First-principles data

At the rev-vdW-DF2 level, the band of the bend of OH bonded to Hf (2 modes per cell) at the reacting site before the step Hf-O-H* + SiH3(NiPr2) → Hf-O-SiH3* + HNiPr2 (earlier: HfCl4 binds at O-H and loses Cl as HCl, then H2O replaces the grafted group's Cl with OH, releasing HCl (three times)) on α-cristobalite SiO2(101) surface with 4.9 single silanol groups per nm² (1.6 nm² cell) (remark: such values missed their lab check in r2SCAN+rVV10; less sure, as it couples to atoms that were held) shows an intensity-weighted mean harmonic frequency of 636 cm^-1. According to r2SCAN on r2SCAN+rVV10 geometries, an N atom (bonded to 2 Ta of the surface) of reacted NF3 (split into N (on Ta) and 3 × F (on Ta)) on bare cubic TaN(100), distorted (coverage 0.65 per nm²) (remark: the thin slab distorts; the surface is metastable, as it has a lower form; other products may be lower) has a Bader atomic charge q(N) in the electronic ground state of -1.28 e, a N Bader charge (core-hole state, incl. hole charge) of -1.13 e and a core-hole-induced increase in the adsorbate's Bader electron count (overestimates CT) of 0.86. According to HISS, an interstitially incorporated N2 molecule in amorphous InGaZnO4 prepared by melt quenching at 270 K/ps (at a site beside a void where it rests at charge 0 as an N2 molecule, with N bonded to In at 2.62 Å, and N bonded to no metal, Fermi level at the conduction band minimum, against N2 gas) (remark: a learned potential made the glass; not checked against measurements; without dispersion; one site in one model) has a formation energy in charge state 0 of 0.47 eV. At the harmonic transition-state theory on optB88-vdW//rev-vdW-DF2 level, the surface dissociation step CH3CHCHC* + * → CH2CHCHC* + H* on Al/Rh-terminated RhAl(110) (remark: the same calculation in rev-vdW-DF2 missed its lab check on barriers; the barrier may be far too high, as the path may not begin at the reactant's lowest pose) shows a log10 of the forward rate constant in s⁻¹ at 200 °C of 5.7, a log10 of the forward rate constant in s⁻¹ at 300 °C of 6.9, a log10 of the forward rate constant in s⁻¹ at 400 °C of 7.9 and a log10 of the backward rate constant in site⁻¹ s⁻¹ at 300 °C and unit coverages of 7.4. At the DD-PBE0 level, an O vacancy in amorphous In-Ga oxide (In:Ga = 1:2) (mean over sites) (remark: a learned potential made the glass; may be too deep; leaves out levels buried in the valence band, so may be too shallow; some of its traps are shallow in r2SCAN, and may ionise in a larger cell) shows a filled KS defect level vs. CBM, q = 0 of -2.67 eV. According to DFT (r2SCAN), an O atom (bonded to 1 In and 3 Zn; 3.09 Å from the defect) at an O vacancy (charge 0; the missing O was bonded to 1 In and 3 Zn; nearest metals In at 1.6 Å, Zn at 1.8 Å, Zn at 2.3 Å, Zn at 2.4 Å and Ga at 3.6 Å) in amorphous In-Ga-Zn oxide (In:Ga:Zn = 1:1:2) (remark: such values missed their lab check; a learned potential made the glass) has a ¹⁷O NMR quadrupolar coupling parameter C_Q of 1.90 MHz and an asymmetry ηQ of the quadrupole coupling tensor of 0.49. At the TASK level, O vacancy in the vicinity of the a-In3GaZn2O8/a-HfO2 interface (6.6 Å into the amorphous In3GaZn2O8 from interface 2, at a site bonded to 1 Ga + 1 In + 1 Zn) (remark: one site in one model; a metastable level in HSE06; the glass itself may hold the carrier; the defect moves or rebonds away from this site; a nearby site is lower; a lower state of another sort isn't counted; not converged with the cell's size; a lower structure may be missing; the same calculation in HSE06 missed its lab check) shows a trap energy ET − EV for the +2/+1 transition, with respect to the a-In3GaZn2O8 valence band of 1.21 eV. At the CCSD(T)//ωB97X-D3(BJ) level, the abstraction SiH(CH3)3(g) + O(g) → SiH(CH2)(CH3)2(g) + OH(g) (remark: the same calculation in ωB97M-V missed its lab check on activation energies) shows an enthalpic barrier at 298 K from infinitely separated reactants along the triplet reaction path of 29.6 kJ mol⁻¹.